DFT-r2SCAN predicts that tetragonal Al₂Cu [I4/mcm, no. 140] (C16-type structure, fully relaxed shear deformation in the (110)[001] system) (remark: the structure may change to another form before the highest stress; past the first instability in r2SCAN) has an elastic strain energy per atom at a shear strain of 38.5% of 182.8 meV per atom.
DFT-r2SCAN predicts that rhombohedral GeTe [R3m, no. 160] (polar rhombohedral structure, uniaxial tension along [10-11], other stresses relaxed) has a strain energy at 13.8% tensile strain of 26.4 meV per atom, a strain energy at 15% tensile strain of 29.9 meV per atom and a strain energy at 17.5% tensile strain of 36.3 meV per atom.